First-principles data

Formula; Space group; Method; Remark; Result
tetragonal Cs2Sr2PBi; P4mm; WC; -; hole mass (harmonic mean over directions) 0.785 m_e
InGaS2; Ima2; DFT-r2SCAN; -; "hole mass (harmonic mean over directions) 0.544 m_e; highest zone-centre vibration of the computed cell 393.5 cm⁻¹"
Cs2NaLi3F6; C2; DFT-PBEsol; doubtful; hole mass (harmonic mean over directions) 1.720 m_e
Ga2B2As3Sb; R3m; DFT-r2SCAN; doubtful: the gap is so narrow that the bands may be inverted; hole mass (harmonic mean over directions) 0.151 m_e
orthorhombic Ca3CdO4; Pmmm; DFT-PBEsol; doubtful; hole mass (harmonic mean over directions) 1.028 m_e
rhombohedral KAsTe2; R3m; DFT-r2SCAN; -; hole mass (harmonic mean over directions) 0.843 m_e
La4Te3SeS3; C2; DFT-PBEsol; doubtful; hole mass (harmonic mean over directions) 1.121 m_e
RbKSe; Pnma; DFT-PBEsol; -; "hole mass (harmonic mean over directions) 1.424 m_e; shear modulus (Hill average) 8.94 GPa; Young's modulus (Hill average) 22.94 GPa; highest zone-centre vibration of the computed cell 146.5 cm⁻¹; Poisson's ratio (Hill average) 0.283; longitudinal speed of sound in a polycrystal 3.033 km/s"
HgZnS2; P3m1; DFT-PBEsol; -; "hole mass (harmonic mean over directions) 0.172 m_e; shear modulus (Hill average) 22.31 GPa; Young's modulus (Hill average) 60.18 GPa; elastic constant C11 91.16 GPa; elastic constant C12 50.85 GPa"
monoclinic In3P2As; Cm; TASK; -; hole mass (harmonic mean over directions) 0.172 m_e
tetragonal ordered CaSn0.5Si0.5As2; I-4; DFT-PBEsol; -; hole mass (harmonic mean over directions) 0.266 m_e
B6PAs3Sb2; P3m1; DFT-r2SCAN; -; hole mass (harmonic mean over directions) 0.299 m_e
rhombohedral LiIrAs2O6; R3; TM; doubtful: it relaxed to a cell whose proportions differ from the given one's by over 8%; hole mass (harmonic mean over directions) 3.225 m_e
trigonal ordered Cd0.75Mg0.25S0.25Te0.75; P3m1; TASK; -; hole mass (harmonic mean over directions) 0.387 m_e
tetragonal Cs2CaH2F2; I4/mmm; BEEF-vdW; -; "hole mass (harmonic mean over directions) 1.582 m_e; shear modulus (Hill average) 12.22 GPa; Young's modulus (Hill average) 30.50 GPa; elastic constant C11 50.57 GPa; elastic constant C12 13.62 GPa"
Na2TaNbO6; Imm2; DFT-r2SCAN; doubtful; hole mass (harmonic mean over directions) 1.635 m_e
LaIn2BiTeS3; Pm; LMBJ; doubtful; hole mass (harmonic mean over directions) 0.162 m_e
Ga3AlP3Sb; R3m; r2SCAN+D3(BJ); doubtful: the gap is so narrow that the bands may be inverted; hole mass (harmonic mean over directions) 0.196 m_e
BaRhO6I; P312; DFT-r2SCAN; -; hole mass (harmonic mean over directions) 4.106 m_e
rhombohedral RbBiIn2I6; R3; DFT-PBEsol; -; "hole mass (harmonic mean over directions) 0.612 m_e; elastic constant C11 11.00 GPa; elastic constant C12 10.63 GPa; elastic constant C13 10.68 GPa; elastic constant C33 15.19 GPa"
orthorhombic FrLiZnTeSe; C222_1; DFT-PBEsol; -; "hole mass (harmonic mean over directions) 0.420 m_e; shear modulus (Hill average) 14.46 GPa; Young's modulus (Hill average) 36.38 GPa; Poisson's ratio (Hill average) 0.258; longitudinal speed of sound in a polycrystal 2.750 km/s"
trigonal ordered Sc0.5Ga0.25Al0.25N; P3m1; TASK; -; hole mass (harmonic mean over directions) 3.623 m_e
CsAuH2; R-3m; DFT-r2SCAN; doubtful: it relaxed to a cell whose proportions differ from the given one's by over 8%; hole mass (harmonic mean over directions) 1.175 m_e
triclinic Cs2PuBr3Cl3; P1; DFT-PBEsol; doubtful: the gap is so narrow that the bands may be inverted; hole mass (harmonic mean over directions) 4.308 m_e
tetragonal ordered Sn2.5Ge0.5C2; I-4; DFT (LDA); -; hole mass (harmonic mean over directions) 0.236 m_e
orthorhombic calcium trisulfide; Aea2; DFT-r2SCAN; -; hole mass (harmonic mean over directions) 0.692 m_e
tetragonal ordered Cs0.5K0.5LiSe; P4mm; DFT-r2SCAN; -; hole mass (harmonic mean over directions) 0.977 m_e
tetragonal Sr2ScTaO6; P4/mmm; r2SCAN+D3(BJ)-ATM; doubtful; hole mass (harmonic mean over directions) 0.791 m_e
monoclinic RbTlHgS2; P2/c; DFT-HSE06; -; "hole mass (harmonic mean over directions) 1.137 m_e; highest zone-centre vibration of the computed cell 366.2 cm⁻¹"
rhombohedral ZnAlPTe; R3m; DFT-PBEsol; -; "hole mass (harmonic mean over directions) 0.251 m_e; shear modulus (Hill average) 33.60 GPa; Young's modulus (Hill average) 86.27 GPa; elastic constant C11 118.9 GPa; elastic constant C12 43.57 GPa"
tetragonal MgSc2SnN4; I-42m; r2SCAN+D3(BJ); -; hole mass (harmonic mean over directions) 1.622 m_e
monoclinic ordered In0.5Al0.25Ga0.25Te; Cm; DFT-r2SCAN; -; hole mass (harmonic mean over directions) 0.485 m_e